Crystal & Case & Method & Remark & Ground-state intrinsic atomic orbital (IAO) charge on the nitrogen atom [e] \\
\hline
Si3N4 on polar Al0.25Ga0.75N surfaces & N atom (bonded to 2 Si at 1.73 to 1.74 Å and 1 Ga at 1.88 Å; 2.9 Å from the defect's centre; 1.1 Å into the amorphous Si3N4 from the interface at the metal face (0001) of Al0.25Ga0.75N) at an N dangling bond (backed by two Si and one Ga) (charge -1; 1.3 Å into the amorphous Si3N4 from the interface at the metal face (0001) of Al0.25Ga0.75N) in a stack & hybrid DFT (HSE06) & one small model of the interface & -1.07 \\